a single Cu adatom on two layers of pseudomorphic Pd on Ru(0001) by r2SCAN+rVV10 (remark: the added element's arrangement is assumed) -> distance to the closest Pd atom at the transition state for the easiest surface hop 2.40 Å, Δz from the clean surface's topmost atom, at the saddle point of the hop with the lowest activation energy 1.87 Å, Bader charge at the saddle point of the lowest-barrier hop 0.27 e, magnitude of the Hirshfeld atomic spin population N↑ − N↓ of the adatom at the easiest hop's saddle point 0.00 μ_B
single cobalt atom on the (111) face of palladium by PBEsol -> distance to the closest Pd atom at the transition state for the easiest surface hop 2.29 Å, Δz from the clean surface's topmost atom, at the saddle point of the hop with the lowest activation energy 1.65 Å, Bader charge at the saddle point of the lowest-barrier hop 0.42 e, magnitude of the Hirshfeld atomic spin population N↑ − N↓ of the adatom at the easiest hop's saddle point 2.38 μ_B
isolated W adatom on a pseudomorphic Pd monolayer on Mo(110) by r2SCAN+rVV10 (remark: the added element's arrangement is assumed) -> distance to the closest Pd atom at the transition state for the easiest surface hop 2.47 Å, Δz from the clean surface's topmost atom, at the saddle point of the hop with the lowest activation energy 2.01 Å, Bader charge at the saddle point of the lowest-barrier hop 0.42 e, magnitude of the Hirshfeld atomic spin population N↑ − N↓ of the adatom at the easiest hop's saddle point 3.36 μ_B